orthorhombic divanadium pentoxide (010) surface (#59), film 17.5 angstroms in thickness
functional: PBEsol
ionization potential: 6.66 eV

HfO2 (P-3m1), sheet, 2 layers
functional: HSE06@PBE
ionization potential: 9.10 eV

3C-carborundum (110) surface (#216), 15.4 Å thick hydrogen-passivated film
functional: PBEsol
ionization potential: 5.06 eV

InCu₃O₂ (0001) surface (#166), film 6.5 angstroms in thickness
functional: PBEsol
ionization potential: 4.81 eV